When Br6In2KSc [R3] (at 1.5 GPa) is calculated with PBEsol, the theoretical band gap is 2.3 eV. When CsY2F7 [Cmmm] is calculated with PBEsol, the formation energy is -3.9 eV/atom. When Al4CoCuTi2 [R-3m] is calculated with PBEsol, the volume is 14 Å³/atom. We ran r2SCAN on Al3GaN2P2 [P3m1] (+0.75% biaxial strain in the (11-20) plane) and found that its lattice constant a is 3.517 Å, its lattice constant c is 11.62 Å, its density is 3.231 g/cm³, its mean distance to the nearest neighbour is 2.068 Å, its shortest distance from Al to its first shell of neighbours is 1.901 Å and its longest distance from Al to its first shell of neighbours is 2.362 Å.